Relaxed structures from a DFT study of interstitial Cu at the Ga core of the Lomer edge dislocation in GaAs (F-43m)

They can include metastable forms and reference structures, such as a clean host or a free molecule. Learned potentials proposed many of the starting structures, and made any amorphous part.

The defect in the dipole's cell (As280CuGa280, charge +2), relaxed in r2SCAN:
561
Lattice="19.9079 -20.1493 -2.0116 19.9108 20.1493 1.9971 0 0 16.0337" pbc="T T T"
Ga 19.929 -18.005 -0.011
As 22.021 -16.564 -0.016
As 18.057 -16.508 -0.011
Ga 24.422 -12.283 -0.021
Ga 20.433 -12.248 -0.013
Ga 16.541 -12.135 -0.007
Ga 12.626 -11.969 -0.003
As 26.501 -10.885 -0.024
As 22.447 -10.814 -0.016
As 10.611 -10.661 0
As 14.632 -10.668 -0.005
As 18.527 -10.749 -0.009
Ga 8.627 -6.656 0.007
Ga 12.596 -6.659 0.004
Ga 16.496 -6.552 0.003
Ga 20.386 -6.486 -0.011
Ga 24.39 -6.477 -0.014
Ga 28.473 -6.388 -0.016
Ga 32.577 -6.388 -0.016
As 10.612 -5.338 0.01
As 6.731 -5.192 0.017
As 14.498 -5.204 0.013
As 18.372 -5.049 -0.012
As 22.331 -5.034 -0.011
As 26.365 -4.982 -0.013
As 34.684 -4.981 -0.015
As 30.525 -4.862 -0.015
Ga 9.387 -1.219 0.003
Ga 11.819 -1.204 -0.008
Ga 5.527 -0.821 -0.01
Ga 15.697 -0.814 -0.007
Ga 1.517 -0.745 -0.004
Ga 19.714 -0.748 -0.006
Ga 23.744 -0.702 -0.009
Ga 37.305 -0.7 -0.016
Ga 27.828 -0.622 -0.011
Ga 33.221 -0.621 -0.014
As 19.525 -19.405 1.993
Ga 18.276 -15.093 1.994
Ga 22.234 -15.142 1.989
As 20.311 -13.668 1.991
As 24.318 -13.732 1.983
As 16.465 -13.51 1.997
Ga 18.535 -9.359 1.996
Ga 22.461 -9.373 1.99
Ga 26.503 -9.402 1.987
Ga 10.611 -9.321 2.005
Ga 14.628 -9.326 2
As 8.603 -8.003 2.007
As 12.622 -8.007 2.003
As 16.581 -7.929 1.999
As 20.479 -7.905 1.994
As 24.47 -7.937 1.99
As 28.513 -7.886 1.988
Ga 10.606 -4.012 2.019
Ga 6.857 -3.823 2.026
Ga 14.381 -3.844 2.023
Ga 18.2 -3.652 1.992
Ga 22.155 -3.606 1.994
Ga 26.236 -3.527 1.991
Ga 34.818 -3.525 1.989
Ga 30.527 -3.368 1.99
As 8.813 -2.456 2.042
As 12.423 -2.478 2.012
As 5.097 -2.213 1.992
As 16.148 -2.243 1.973
As 20.072 -2.156 1.995
As 24.076 -2.122 1.994
As 36.975 -2.119 1.988
As 28.232 -2.025 1.992
As 32.819 -2.025 1.99
Ga 8.136 1.903 1.985
Ga 13.055 1.957 1.959
Ga 4.024 2.094 1.996
Ga 17.199 2.095 1.993
Ga 21.207 2.145 1.998
Ga 25.137 2.207 1.997
Ga 35.91 2.207 1.989
Ga 28.791 2.687 1.995
Ga 32.254 2.686 1.993
As 10.596 3.091 1.978
As 6.21 3.469 1.988
As 15.013 3.475 1.989
As 19.11 3.585 2
As 23.077 3.643 1.999
As 26.77 3.941 1.996
As 34.274 3.94 1.992
As 30.522 4.285 1.995
Ga 8.584 7.724 1.978
Ga 12.622 7.701 1.998
Ga 16.709 7.869 1.995
Ga 20.703 7.907 1.998
Ga 24.594 8.018 1.998
Ga 28.507 8.181 1.997
As 10.61 9.23 1.993
As 14.62 9.251 1.998
As 18.686 9.338 1.998
As 22.61 9.407 1.998
As 26.502 9.485 1.999
Ga 24.645 13.607 2.007
Ga 16.753 13.674 1.997
Ga 20.76 13.673 1.997
As 18.81 15.119 1.996
As 22.772 15.113 1.994
As 13.633 0.512 3.931
Ga 19.912 -18.005 3.998
As 21.989 -16.56 3.995
As 18.046 -16.506 3.999
Ga 24.424 -12.287 3.993
Ga 20.435 -12.249 3.997
Ga 16.542 -12.136 4.002
Ga 12.627 -11.97 4.006
As 26.507 -10.894 3.991
As 22.45 -10.815 3.995
As 10.612 -10.662 4.009
As 14.634 -10.669 4.004
As 18.528 -10.749 4.001
Ga 8.627 -6.665 4.012
Ga 12.601 -6.671 4.008
Ga 16.512 -6.565 4.003
Ga 20.39 -6.488 3.999
Ga 24.393 -6.478 3.995
Ga 28.475 -6.388 3.993
Ga 32.577 -6.387 3.992
As 10.616 -5.355 4.011
As 6.726 -5.207 4.011
As 14.512 -5.224 4.009
As 18.378 -5.051 4.002
As 22.335 -5.035 3.999
As 26.367 -4.982 3.995
As 34.684 -4.981 3.993
As 30.526 -4.862 3.994
Ga 11.889 -1.238 4.045
Ga 15.833 -0.932 4.013
Ga 5.496 -0.83 3.995
Ga 19.739 -0.757 4.002
Ga 1.506 -0.747 4.004
Ga 23.754 -0.705 3.999
Ga 37.301 -0.701 3.992
Ga 27.831 -0.623 3.997
Ga 33.22 -0.622 3.994
As 7.658 0.543 3.997
As 3.63 0.694 4
As 17.603 0.693 4.001
As 21.617 0.744 4.001
As 25.638 0.82 4
As 35.412 0.82 3.992
As 29.281 1.35 3.999
As 31.766 1.349 3.998
Ga 10.53 4.633 3.959
Ga 6.36 4.914 3.99
Ga 14.828 4.925 3.977
Ga 18.892 5.011 4.001
Ga 22.856 5.058 4.003
Ga 26.679 5.313 4.001
Ga 34.364 5.312 3.997
Ga 30.522 5.584 3.999
As 8.537 6.224 3.979
As 12.62 6.178 4.003
As 16.798 6.415 4.001
As 20.819 6.483 4.003
As 24.667 6.641 4.002
As 28.514 6.848 4.001
As 32.529 6.848 3.998
Ga 10.614 10.736 3.997
Ga 14.634 10.746 4
Ga 18.68 10.782 4.002
Ga 22.606 10.799 4.003
Ga 26.509 10.828 4.004
As 16.668 12.213 4.001
As 24.56 12.23 4.004
As 12.625 12.263 4
As 20.662 12.252 4.002
Ga 18.993 16.549 4
Ga 22.961 16.521 3.997
As 21.073 17.999 3.997
Ga 9.38 -1.142 4.063
Cu 11.413 1.143 4.973
As 10.342 3.052 5.91
As 19.53 -19.405 6.003
Ga 18.279 -15.093 6.004
Ga 22.239 -15.142 6.001
As 20.315 -13.669 6.003
As 24.326 -13.735 6
As 16.467 -13.51 6.007
Ga 18.536 -9.359 6.006
Ga 22.462 -9.373 6.001
Ga 26.504 -9.404 5.996
Ga 10.612 -9.322 6.013
Ga 14.63 -9.326 6.009
As 8.603 -8.005 6.016
As 12.623 -8.008 6.013
As 16.582 -7.928 6.01
As 20.481 -7.905 6.005
As 24.471 -7.937 5.999
As 28.514 -7.887 5.996
Ga 10.62 -4.027 6.013
Ga 14.407 -3.88 6.017
Ga 6.844 -3.838 6.008
Ga 18.212 -3.658 6.015
Ga 22.16 -3.607 6.004
Ga 26.238 -3.527 6.001
Ga 34.818 -3.525 5.998
Ga 30.528 -3.367 5.998
As 8.809 -2.492 6.018
As 12.459 -2.52 6.032
As 16.159 -2.259 6.045
As 5.1 -2.211 6.008
As 20.08 -2.158 6.009
As 24.08 -2.122 6.004
As 36.976 -2.119 5.997
As 28.234 -2.025 6.001
As 32.82 -2.025 5.999
Ga 8.013 1.946 5.994
Ga 3.979 2.096 6.007
Ga 17.281 2.085 6.016
Ga 21.235 2.141 6.008
Ga 25.148 2.207 6.006
Ga 35.903 2.207 5.997
Ga 28.794 2.687 6.003
Ga 32.254 2.686 6.002
As 6.116 3.49 6
As 15.144 3.526 6.012
As 19.158 3.595 6.009
As 23.094 3.645 6.008
As 26.777 3.943 6.005
As 34.271 3.942 6.001
As 30.524 4.286 6.003
Ga 8.592 7.709 5.997
Ga 12.625 7.701 5.997
Ga 16.707 7.868 6.007
Ga 20.702 7.905 6.008
Ga 24.593 8.017 6.007
Ga 28.507 8.18 6.006
As 10.612 9.226 6
As 14.621 9.251 6.003
As 18.686 9.336 6.007
As 22.609 9.405 6.007
As 26.502 9.483 6.008
Ga 24.637 13.6 6.008
Ga 16.753 13.674 6.005
Ga 20.76 13.674 6.006
As 18.809 15.119 6.004
As 22.772 15.115 6.004
Ga 13.542 1.748 6.053
Ga 19.932 -18.005 8.007
As 22.026 -16.566 8.004
As 18.06 -16.508 8.007
Ga 24.426 -12.285 8.003
Ga 20.436 -12.248 8.007
Ga 16.543 -12.135 8.012
Ga 12.628 -11.969 8.015
As 26.514 -10.9 7.995
As 22.451 -10.814 8.006
As 10.612 -10.661 8.018
As 14.634 -10.668 8.014
As 18.529 -10.748 8.011
Ga 8.627 -6.662 8.019
Ga 12.6 -6.669 8.018
Ga 16.511 -6.565 8.016
Ga 20.392 -6.489 8.012
Ga 24.393 -6.478 8.004
Ga 28.475 -6.389 8.001
Ga 32.578 -6.388 8
As 10.616 -5.352 8.018
As 6.727 -5.203 8.011
As 14.511 -5.225 8.025
As 18.38 -5.054 8.023
As 22.336 -5.035 8.009
As 26.368 -4.982 8.004
As 34.685 -4.981 8.002
As 30.526 -4.862 8.002
Ga 9.395 -1.199 8.014
Ga 11.839 -1.223 8.016
Ga 5.522 -0.822 8.015
Ga 19.738 -0.756 8.015
Ga 1.513 -0.746 8.015
Ga 23.755 -0.704 8.01
Ga 37.303 -0.701 8.002
Ga 27.832 -0.623 8.007
Ga 33.221 -0.621 8.003
As 7.703 0.529 7.995
As 3.643 0.69 8.012
As 17.608 0.684 8.023
As 21.618 0.743 8.014
As 25.64 0.82 8.011
As 35.414 0.82 8.002
As 29.282 1.35 8.008
As 31.767 1.35 8.007
Ga 10.595 4.563 8
Ga 6.371 4.908 8.01
Ga 14.846 4.925 8.041
Ga 18.898 5.011 8.018
Ga 22.859 5.058 8.013
Ga 26.681 5.313 8.01
Ga 34.366 5.312 8.006
Ga 30.523 5.584 8.008
As 8.574 6.178 7.988
As 12.637 6.169 7.987
As 16.808 6.418 8.016
As 20.822 6.484 8.014
As 24.668 6.642 8.012
As 28.516 6.848 8.011
As 32.531 6.848 8.008
Ga 10.616 10.735 8.004
Ga 14.634 10.745 8.007
Ga 18.681 10.782 8.011
Ga 22.606 10.799 8.011
Ga 26.508 10.827 8.013
As 16.668 12.213 8.009
As 24.56 12.23 8.011
As 12.626 12.263 8.007
As 20.662 12.252 8.01
Ga 18.994 16.55 8.009
Ga 22.964 16.524 8.009
As 21.074 17.999 8.007
Ga 15.771 -0.871 8.057
As 13.588 0.456 8.092
As 19.537 -19.404 10.011
Ga 18.283 -15.092 10.012
Ga 22.249 -15.142 10.008
As 20.32 -13.67 10.01
As 24.34 -13.742 10.004
As 16.47 -13.51 10.016
Ga 18.535 -9.358 10.016
Ga 22.462 -9.372 10.011
Ga 26.507 -9.407 10.001
Ga 10.611 -9.32 10.023
Ga 14.628 -9.324 10.019
As 8.603 -8.001 10.024
As 12.622 -8.006 10.024
As 16.581 -7.928 10.022
As 20.48 -7.905 10.017
As 24.473 -7.939 10.007
As 28.515 -7.888 10.003
Ga 10.615 -4.017 10.02
Ga 14.393 -3.858 10.024
Ga 6.843 -3.845 10.018
Ga 18.199 -3.646 10.028
Ga 22.156 -3.605 10.013
Ga 26.237 -3.527 10.009
Ga 34.818 -3.525 10.006
Ga 30.528 -3.368 10.007
As 8.794 -2.492 10.012
As 12.445 -2.504 10.024
As 5.102 -2.213 10.016
As 20.075 -2.156 10.02
As 24.078 -2.122 10.014
As 36.976 -2.119 10.006
As 28.233 -2.025 10.01
As 32.82 -2.025 10.007
Ga 8.149 1.893 10.006
Ga 13.077 1.918 10.039
Ga 4.031 2.094 10.015
Ga 17.207 2.094 10.022
Ga 21.21 2.145 10.017
Ga 25.139 2.208 10.015
Ga 35.911 2.208 10.006
Ga 28.792 2.687 10.012
Ga 32.256 2.687 10.011
As 10.617 3.062 10.007
As 6.22 3.461 10.01
As 15.017 3.463 10.024
As 19.116 3.586 10.02
As 23.079 3.643 10.017
As 26.772 3.942 10.014
As 34.276 3.941 10.01
As 30.524 4.285 10.012
Ga 8.601 7.696 9.998
Ga 12.624 7.694 10
Ga 16.713 7.871 10.019
Ga 20.704 7.906 10.018
Ga 24.595 8.017 10.017
Ga 28.508 8.181 10.015
As 10.614 9.223 10.004
As 14.622 9.248 10.007
As 18.689 9.339 10.017
As 22.61 9.406 10.016
As 26.503 9.484 10.017
Ga 24.639 13.601 10.013
Ga 16.753 13.674 10.013
Ga 20.761 13.674 10.014
As 18.81 15.119 10.013
As 22.773 15.115 10.013
As 16.15 -2.244 10.053
Ga 19.935 -18.004 12.014
As 22.03 -16.566 12.01
As 18.062 -16.508 12.015
Ga 24.43 -12.289 12.007
Ga 20.436 -12.248 12.015
Ga 16.542 -12.134 12.02
Ga 12.627 -11.968 12.024
As 26.512 -10.895 12.006
As 22.454 -10.818 12.012
As 10.611 -10.659 12.027
As 14.633 -10.667 12.024
As 18.528 -10.748 12.021
Ga 8.627 -6.659 12.028
Ga 12.598 -6.662 12.026
Ga 16.504 -6.558 12.024
Ga 20.386 -6.484 12.021
Ga 24.391 -6.476 12.01
Ga 28.475 -6.389 12.008
Ga 32.577 -6.388 12.008
As 10.613 -5.346 12.026
As 6.723 -5.206 12.023
As 14.507 -5.216 12.03
As 18.373 -5.047 12.03
As 22.333 -5.034 12.016
As 26.367 -4.982 12.012
As 34.684 -4.981 12.01
As 30.526 -4.862 12.01
Ga 9.396 -1.228 12.028
Ga 11.831 -1.23 12.03
Ga 5.532 -0.823 12.02
Ga 15.699 -0.822 12.033
Ga 1.52 -0.745 12.022
Ga 19.714 -0.747 12.021
Ga 23.745 -0.702 12.017
Ga 37.307 -0.7 12.01
Ga 27.829 -0.622 12.015
Ga 33.222 -0.621 12.012
As 7.731 0.523 12.016
As 13.496 0.522 12.031
As 3.657 0.693 12.019
As 17.574 0.692 12.025
As 21.602 0.745 12.02
As 25.633 0.82 12.019
As 35.417 0.821 12.01
As 29.281 1.349 12.016
As 31.767 1.349 12.015
Ga 10.617 4.624 12
Ga 6.394 4.906 12.013
Ga 14.837 4.914 12.023
Ga 18.892 5.013 12.023
Ga 22.856 5.059 12.021
Ga 26.68 5.314 12.019
Ga 34.367 5.313 12.014
Ga 30.523 5.585 12.017
As 8.579 6.197 12.006
As 12.651 6.2 12.011
As 16.801 6.412 12.02
As 20.819 6.483 12.022
As 24.667 6.642 12.021
As 28.516 6.848 12.02
As 32.531 6.848 12.017
Ga 10.617 10.733 12.011
Ga 14.634 10.744 12.013
Ga 18.682 10.784 12.02
Ga 22.608 10.8 12.02
Ga 26.509 10.829 12.022
As 16.668 12.212 12.016
As 24.561 12.232 12.018
As 12.626 12.262 12.014
As 20.664 12.253 12.019
Ga 18.994 16.549 12.018
Ga 22.964 16.524 12.018
As 21.074 18 12.016
As 19.535 -19.404 14.018
Ga 18.282 -15.093 14.019
Ga 22.247 -15.142 14.014
As 20.319 -13.671 14.017
As 24.337 -13.741 14.011
As 16.469 -13.511 14.023
Ga 18.529 -9.354 14.024
Ga 22.46 -9.373 14.014
Ga 26.501 -9.399 14.007
Ga 10.611 -9.316 14.032
Ga 14.624 -9.321 14.027
As 8.604 -7.996 14.035
As 12.619 -7.999 14.032
As 16.575 -7.921 14.031
As 20.478 -7.906 14.02
As 24.468 -7.935 14.013
As 28.513 -7.886 14.012
Ga 10.614 -4.017 14.033
Ga 6.838 -3.852 14.033
Ga 14.389 -3.854 14.034
Ga 18.178 -3.627 14.027
Ga 22.149 -3.603 14.02
Ga 26.233 -3.526 14.017
Ga 34.818 -3.525 14.014
Ga 30.527 -3.368 14.015
As 8.787 -2.502 14.033
As 12.442 -2.502 14.04
As 5.103 -2.213 14.022
As 16.123 -2.215 14.033
As 20.065 -2.151 14.024
As 24.072 -2.12 14.021
As 36.977 -2.119 14.014
As 28.23 -2.025 14.018
As 32.82 -2.025 14.015
Ga 8.169 1.912 14.013
Ga 13.048 1.921 14.019
Ga 4.038 2.097 14.022
Ga 17.189 2.102 14.023
Ga 21.202 2.147 14.023
Ga 25.135 2.208 14.023
Ga 35.913 2.208 14.014
Ga 28.791 2.687 14.02
Ga 32.255 2.686 14.019
As 10.612 3.096 14.004
As 6.226 3.464 14.016
As 14.999 3.466 14.023
As 19.107 3.586 14.026
As 23.075 3.642 14.025
As 26.77 3.941 14.022
As 34.276 3.94 14.018
As 30.523 4.285 14.02
Ga 8.6 7.708 14.011
Ga 12.631 7.712 14.015
Ga 16.711 7.867 14.022
Ga 20.704 7.907 14.026
Ga 24.595 8.019 14.025
Ga 28.508 8.182 14.024
As 10.615 9.231 14.016
As 14.627 9.256 14.02
As 18.688 9.338 14.023
As 22.611 9.409 14.026
As 26.503 9.486 14.026
Ga 24.638 13.599 14.023
Ga 16.751 13.672 14.022
Ga 20.76 13.675 14.023
As 18.809 15.118 14.021
As 22.773 15.115 14.021
As 7.722 0.528 16.014
As 13.492 0.536 16.024
As 3.652 0.694 16.025
As 17.574 0.695 16.026
As 21.601 0.746 16.027
As 25.632 0.82 16.026
As 35.416 0.821 16.018
As 29.28 1.349 16.024
As 31.766 1.349 16.023
Ga 10.612 4.629 16.001
Ga 6.391 4.91 16.018
Ga 14.834 4.921 16.016
Ga 18.889 5.011 16.028
Ga 22.854 5.059 16.028
Ga 26.679 5.313 16.026
Ga 34.366 5.312 16.022
Ga 30.523 5.584 16.024
As 8.575 6.204 16.017
As 12.648 6.203 16.02
As 16.8 6.413 16.027
As 20.817 6.482 16.029
As 24.666 6.641 16.028
As 28.515 6.847 16.027
As 32.53 6.847 16.024
Ga 10.616 10.737 16.022
Ga 14.634 10.745 16.026
Ga 18.681 10.782 16.027
Ga 22.61 10.804 16.03
Ga 26.51 10.832 16.031
As 16.668 12.212 16.027
As 24.564 12.238 16.033
As 12.626 12.264 16.025
As 20.663 12.252 16.026
Ga 18.994 16.549 16.025
Ga 22.964 16.525 16.024
As 21.075 18 16.023
